We ran HSE06 on a neutral Mo interstitial in Ta₂Nb₂MoP₅ (space group P6̄m2, hexagonal) (30-atom cell, from the pure elements) (remark: doubtful: it includes the strain energy of another functional's geometry) and found that its formation energy is 6.2 eV. We ran optPBE-vdW on GaB3N3P (space group P3m1) and found that its hole mass (harmonic mean over directions) is 0.374 m_e. When Hf2Zr2N3 (space group C2/m) is calculated with rev-vdW-DF2, the density of states within about 0.2 eV of the Fermi level is 0.371 states/eV per atom. When the VCr₂(0 0 1) surface (space group I4/mmm, tetragonal) (4.3 Å film) is calculated with LDA (remark: doubtful), the calculated band gap is 0.0 eV.